First-principles data

Within GFN1-xTB (tight binding), Al₈P₇As (Cm, monoclinic) (+2% biaxial strain in the (010) plane) is found to have a mean atomic volume of 23.4 Å^3/atom.
Within PBE, HfGeO₄ (P4̄2₁m, tetragonal) (remark: without LO-TO splitting) is found to have an ω_max(Γ) of 787 1/cm.
In₄P₃As (P3m1, trigonal) was studied in PBE0, where its calculated band-gap energy equals 1.67 eV.
GeScInSe₄ (I4̄m2, tetragonal) (+3% biaxial strain in the (001) plane) was studied in PBEsol, where its lattice strain Δd/d0 of the (001) planes equals -1.304 %.